First-principles data

(1 0 0)-oriented Hf$_{3}$Sr$_{8}$Ge$_{5}$O$_{24}$ surface [I4$_{1}$/a] by r²SCAN (remark: perhaps lowered by a distortion) -> surface energy 1.78 J/m²
neodymium hexaboride (NdB$_{6}$) [Pm$\bar{3}$m], temperature: 1600 by PET-OMat -> difference between the largest and the smallest expansion along the cell's axes, from 300 K to 1600 K, in dynamics under a universal potential 0.0 10⁻⁶/K
Hg$_{4}$GeS$_{6}$ [Cc] by r2SCAN+rVV10 -> net magnetic moment 0.00 μB per atom
SrBaSF$_{2}$ [Amm2] by HSE06 -> theoretical least direct gap 4.15 eV
Nb$_{3}$S$_{4}$ [P6$_{3}$/m] by r2SCAN+rVV10 -> net magnetic moment 0.00 μB per atom
AlGaAs$_{2}$O$_{8}$ [P$\bar{1}$] by r2SCAN+rVV10 -> density 5.75 g/cm³, energy above competing phases 19 meV/atom, cohesive energy 4.93 eV/atom
BeMg$_{15}$Ge$_{16}$Sb$_{31}$P [P1] by HSEsol -> net magnetic moment 0.00 μB per atom
Na2HfTeO6 [P-31c] by r²SCAN -> formation energy -2.18 eV per atom
(0001)-oriented Mo$_{3}$ZrTe$_{6}$I$_{2}$ surface [P6$_{3}$/mmc] by r2SCAN+rVV10 -> surface energy 0.18 J/m²
Fe$_{3}$Mo$_{2}$WGe$_{3}$ [P3m1] by r²SCAN -> formation energy -0.02 eV per atom
Li$_{3}$Sb$_{4}$O$_{12}$ [P$\bar{1}$] by r2SCAN+rVV10 -> shear modulus 41 GPa, Young's modulus 107 GPa
dialuminum tritelluride (Al$_{2}$Te$_{3}$) [Cmc2$_{1}$], carriers: holes by HSE06 -> hole mass in HSE06, in the lightest direction 0.29 mₑ, hole mass in HSE06, in the heaviest direction 3.20 mₑ, assured density-of-states mass of the holes in HSE06 0.78 mₑ, complexity factor of the holes in HSE06 1.5, assured complexity factor of the holes in HSE06 1.5, least vertical distance from the holes' band to the next, near its edge, in HSE06 0.12 eV
VRb$_{3}$OSe$_{3}$ [Pnma] by r2SCAN+rVV10 -> formation energy -1.57 eV per atom
Cd$_{2}$Mg$_{6}$S$_{7}$Cl$_{2}$ [Immm] by r2SCAN+rVV10 -> net magnetic moment 0.00 μB per atom
Pd$_{15}$Ba$_{8}$B [R3m] by r²SCAN -> theoretical band gap 0.00 eV
Ir$_{2}$W [Pbcm] by r²SCAN -> density 21.42 g/cm³, energy above competing phases 84 meV/atom, cohesive energy 7.69 eV/atom, states at Fermi level 0.56 per eV per atom
(0 0 1)-oriented RhPd$_{2}$Te$_{2}$Se surface [Pnma] by GGA-PBEsol -> surface energy 0.57 J/m²
PdMg$_{2}$Ba [Cmcm] by r²SCAN -> theoretical band gap 0.00 eV
Nb$_{2}$Te [P4/nmm] by r2SCAN+D4 -> bulk modulus 66 GPa
(1 3 0)-oriented La$_{3}$CSb surface [Cmmm] by r²SCAN -> surface energy 0.66 J/m²
LaBCO (Ba$_{2}$LaCu$_{3}$O$_{7}$) [Pmmm] by r²SCAN -> volume 13.8 Å³ per atom
D019 InNi$_{3}$ by r2SCAN+rVV10 -> largest atomic moment 0.42 μB, magnetisation 0.00 T, size of the spin polarisation at Fermi level 0.00 %, lead of parallel spins over the best other order -4.2 meV per magnetic atom
Co$_{2}$HfSi$_{2}$ [I4/mmm] by r²SCAN -> root-mean-square Fermi velocity 5.04 10⁵ m/s, plasma frequency along a 3.78 eV, plasma frequency along b 3.78 eV, plasma frequency along c 5.68 eV
UO2(ClO4)2 [P-1] by HSE06 -> theoretical least direct gap 4.40 eV, theoretical band gap with spin-orbit coupling 4.07 eV